Computed values

crystal & space group & method & remark & magnetization M [Bohr magnetons per atom] \\
\hline
W3B & Pnma & PBE & - & 0.00 \\
Li2NiIn & F-43m & r²SCAN & - & 0.00 \\
MoBrCl3 & Immm & HSEsol & - & 0.00 \\
Sm2CuFeO6 & P2_1/c & HSE06 & 4f moments left out & 0.30 \\
LiFeSiO4 & Pc & r2SCAN+U+rVV10 & - & 0.00 \\
Tl2BO4F & P-3m1 & r2SCAN+rVV10 & - & 0.00 \\
LiOH & Pmc2_1 & r2SCAN+rVV10 & - & 0.00 \\
SrAl2O4 & Pnma & r²SCAN & - & 0.00 \\
Rb4SiS4 & P-42_1c & PBE & - & 0.00 \\
Zn3Ta2O8 & C2/c & r²SCAN & - & 0.00 \\
LiAlTe2 & R3m & r2SCAN+D3 & - & 0.00 \\
HgSi2O5 & P1 & r2SCANh & - & 0.00 \\
P & I4/mmm & r2SCAN+rVV10 & - & 0.00 \\
La2IrSi & Amm2 & r²SCAN & - & 0.00 \\
(SCl2)(POCl3) & C2/m & r2SCAN+D4 & - & 0.00 \\
Li2SnS3 & C2/m & r2SCAN+rVV10 & - & 0.00 \\